Calculated properties

formula, space group, case, functional, V/N [Å³/atom]
CaMgGe, P-62m, +2.4% uniaxial strain along [0001], r2SCAN, 23.3
BaSr5ZrO8, Immm, -, PBEsol, 17.7
Cr3FeCo4, Fmm2, -, MEAM (force field), 11.4
GaSc2N3, Cmcm, Cmcm order with 22% unlike pairs, PET-MAD-S 1.6 (machine-learned potential), 12.5
CdZnSe2, Amm2, -, OFR2, 22.1
CsAsCl6, F-43m, -, LDA, 26.9
Ag2ZnSiSe2Te2, C2, -, HSE06, 27.2
CaBiAsO6, P312, -, r2SCAN, 13.2
TaMo2C2, R-3m, -, SevenNet-l3i5 (machine-learned potential), 12.2
Si5GeSn4, R3m, +1% biaxial strain in the (10-10) plane, PBEsol, 26.1
SrAg2GeS2Se2, P1, P1 order with 56% unlike pairs, PET-OMAD-S (machine-learned potential), 23.2
BaSr3O3, Imm2, -, MACE-MPA-0 (machine-learned potential), 29.0